Simulation summary

Within r²SCAN+D3(BJ), PbBaI (R-3m) (uniaxial strain ∥ [11-20]: +1%) is found to have a volume per atom of 44 Å³ per atom.